When Ta3Ge4Si2 (space group C222, no. 21) is calculated with PBEsol, the lowest optical phonon frequency at Γ (imaginary shown as negative) is 86.88 cm-1.

We ran rev-vdW-DF2 on SnGePI (space group Pmn2_1, no. 31) and found that its lowest optical phonon frequency at Γ (imaginary shown as negative) is 35.81 cm-1.

We ran SevenNet-0 (machine-learned potential) on MgZnSe2 (space group R3m) and found that its lowest optical phonon frequency at Γ (imaginary shown as negative) is 60.63 cm-1.

When Hg4ZnSeTe4 (space group R3m, no. 160) is calculated with PET-OMat-S (machine-learned potential), the lowest optical phonon frequency at Γ (imaginary shown as negative) is 18.53 cm-1.

We ran bond-order (force field) on ordered CdSe0.2Te0.8 (space group R3m, no. 160) and found that its lowest optical phonon frequency at Γ (imaginary shown as negative) is 27.72 cm-1.

We ran PBEsol on FePtNi2 (space group Pmmm, no. 47) and found that its lowest optical phonon frequency at Γ (imaginary shown as negative) is 120.1 cm-1.

When HfTaSi (space group Fmmm, no. 69) is calculated with PBE, the lowest optical phonon frequency at Γ (imaginary shown as negative) is 106.8 cm-1.

When CoPt (space group C2/m) is calculated with PBEsol, the lowest optical phonon frequency at Γ (imaginary shown as negative) is 93.90 cm-1.

When Fe2CoNi (space group Cm, no. 8) is calculated with EAM (force field), the lowest optical phonon frequency at Γ (imaginary shown as negative) is 111.6 cm-1.

When ScNbSi2 (space group Pmc2_1, no. 26) is calculated with PET-OMAD-S (machine-learned potential), the lowest optical phonon frequency at Γ (imaginary shown as negative) is 139.2 cm-1.

We ran PBE on MnNiSeTe (space group P3m1, no. 156) (remark: doubtful) and found that its lowest optical phonon frequency at Γ (imaginary shown as negative) is 92.64 cm-1.

When MnFeNi2 (space group Pmmm, no. 47) is calculated with MEAM (force field) (remark: not the ground state), the lowest optical phonon frequency at Γ (imaginary shown as negative) is 125.1 cm-1.

We ran PET-OMAD-S (machine-learned potential) on PtPdGe2 (space group Pmc2_1, no. 26) and found that its lowest optical phonon frequency at Γ (imaginary shown as negative) is 62.87 cm-1.

We ran MACE-MPA-0+D3(BJ) (machine-learned potential) on Li4SrN2 (space group I41/amd) and found that its lowest optical phonon frequency at Γ (imaginary shown as negative) is 67.13 cm-1.

When silver aluminium telluride (AgAlTe2) (space group P3m1, no. 156) is calculated with PBEsol, the lowest optical phonon frequency at Γ (imaginary shown as negative) is 25.68 cm-1.

We ran PBEsol on In2Ga3As4Sb (space group R3m, no. 160) and found that its lowest optical phonon frequency at Γ (imaginary shown as negative) is 31.77 cm-1.

We ran PBE on PdNi3Si4 (space group P2_1/m, no. 11) and found that its lowest optical phonon frequency at Γ (imaginary shown as negative) is 110.3 cm-1.

We ran SevenNet-l3i5 (machine-learned potential) on PtNiAl3 (space group P3m1, no. 156) and found that its lowest optical phonon frequency at Γ (imaginary shown as negative) is 133.2 cm-1.

When TiCuAl2 (space group Imm2, no. 44) is calculated with PET-OMat-S (machine-learned potential), the lowest optical phonon frequency at Γ (imaginary shown as negative) is 143.9 cm-1.

When AgCuAu2Sn2 (space group Immm) is calculated with PET-MAD-S 1.6 (machine-learned potential), the lowest optical phonon frequency at Γ (imaginary shown as negative) is 40.04 cm-1.

We ran PBE+D3(BJ) on ScSbSe2Te (space group R3m, no. 160) and found that its lowest optical phonon frequency at Γ (imaginary shown as negative) is 51.82 cm-1.

We ran PBE+D3(BJ) on HfZrSSe3 (space group Pm, no. 6) and found that its lowest optical phonon frequency at Γ (imaginary shown as negative) is 64.28 cm-1.

When CdHgZn3S5 (space group R3m, no. 160) is calculated with Stillinger-Weber (force field), the lowest optical phonon frequency at Γ (imaginary shown as negative) is 38.83 cm-1.

We ran MACE-MPA-0+D3(BJ) (machine-learned potential) on Cu2WS2Se2 (space group Fmm2) and found that its lowest optical phonon frequency at Γ (imaginary shown as negative) is 74.38 cm-1.

When IrCoGeSi (space group P2_1, no. 4) is calculated with PBE, the lowest optical phonon frequency at Γ (imaginary shown as negative) is 60.78 cm-1.

When ordered In0.8Al0.2Sb (space group R3m, no. 160) is calculated with PET-OMat-S (machine-learned potential), the lowest optical phonon frequency at Γ (imaginary shown as negative) is 22.73 cm-1.

When BiSbSe2Te (space group P2/m) is calculated with SevenNet-0+D3(BJ) (machine-learned potential), the lowest optical phonon frequency at Γ (imaginary shown as negative) is 33.30 cm-1.

We ran MACE-MPA-0 (machine-learned potential) on TaWGe2Si2 (space group C2/m) and found that its lowest optical phonon frequency at Γ (imaginary shown as negative) is 117.1 cm-1.

We ran PET-MAD-S 1.6 (machine-learned potential) on ordered PtGe0.5Si0.5 (space group Pmc2_1, no. 26) and found that its lowest optical phonon frequency at Γ (imaginary shown as negative) is -31.54 cm-1.

When ordered InSe0.5S0.5 (space group P-3m1, no. 164) is calculated with r²SCAN+D4, the lowest optical phonon frequency at Γ (imaginary shown as negative) is 18.04 cm-1.

When ordered W0.5Mo0.5O2 (space group Cm, no. 8) is calculated with PBE+D3(BJ), the lowest optical phonon frequency at Γ (imaginary shown as negative) is 192.3 cm-1.

When InGaAlAs3 (space group Imm2) is calculated with PBEsol, the lowest optical phonon frequency at Γ (imaginary shown as negative) is 56.10 cm-1.